First-principles data

Formula & Space group & Method & Remark & Mixing enthalpy with respect to P-62m TaCrP and P-62m TiCrP [meV per atom] \\
\hline
Cr$_{3}$P$_{3}$Ta$_{2}$Ti & Amm2 & HSE & doubtful: it includes the strain energy of another functional's geometry & -38.55 \\